DFT results

Calculations on Pd2Cu5Al (space group Pbam) with r2SCAN meta-GGA yield a Pd 4d PDOS per atom integrated over occupied states of 9.4, a centre of gravity of the occupied Pd 4d states with respect to the Fermi energy of -3.72 eV, a Cu 3d PDOS per atom integrated over occupied states of 9.8, a centre of gravity of the occupied Cu 3d states with respect to the Fermi energy of -2.93 eV, an Al 3p PDOS per atom integrated over occupied states of 2.4 and a centre of gravity of the occupied Al 3p states with respect to the Fermi energy of -4.34 eV.